First-principles data

With DFT-PBEsol, we obtain for randomly placed B atoms on Si sites in CoSi (P213) (6.2 per 100 lattice sites, or 12% of the Si sites, begun with parallel moments) a shortest B–B distance of 2.54 angstrom, a smallest separation between any boron atom and its nearest silicon neighbour of 2.49 angstrom, a smallest separation between any boron atom and its nearest cobalt neighbour of 2.06 angstrom, a shortest Si–Si distance of 2.59 angstrom, a smallest separation between any silicon atom and its nearest cobalt neighbour of 2.21 angstrom and a shortest Co–Co distance of 2.47 angstrom.